Calculated properties

Task: estimate the rev-vdW-DF2 result for the band of the O-H stretch of weakly hydrogen-bonded OH bonded to Si (the higher in wavenumber of 2 such; 2 modes per cell) at the reacting site before the step Ge-O-H* + HfCl4 → Ge-O-HfCl3* + HCl (earlier: GeCl4 binds at O-H and loses Cl as HCl, then H2O replaces the grafted group's Cl with OH, releasing HCl (three times)) on α-cristobalite SiO2(101) slab bearing 4.9 single silanols (≡Si-OH) per square nanometer of surface (1.6 nm² supercell) (remark: such values missed their lab check in r2SCAN+rVV10).
Answer: harmonic freq. (intensity-weighted avg.) 3626 cm⁻¹

Task: estimate the rev-vdW-DF2 result for the band of the antisymmetric N-H stretch of weakly hydrogen-bonded NH2 bonded to Si (5 modes per cell) at the reacting site after the step N-H* + MoF6 → N-MoF5* + HF on β-Si3N4(0001) with 6.0 NH2 and 6.0 NH per nm² (1.5 nm² cell) (remark: such values missed their lab check in r2SCAN+rVV10; other bonds also changed, which the equation doesn't show; the product may have lower forms).
Answer: harmonic freq. (intensity-weighted avg.) 3502 cm⁻¹

Q: What does r²SCAN+rVV10 give for the band of the B-H stretch of BH3 bonded to Si (the lower in wavenumber of 2 such; one mode per cell) at the reacting site after the step B2H6(g) → BH3* + BH3(g) (at two neighbouring top atoms (bare Si and bare Si)) on otherwise H-covered Si(111) (1.2 nm² cell) (remark: the product may have lower forms)?
A: The harmonic vibrational frequency is 2235 cm⁻¹, the anharmonicity-corrected wavenumber (Morse model) is 2114 cm⁻¹ and the harmonic wavenumber after deuteration (H → D) is 1622 cm⁻¹.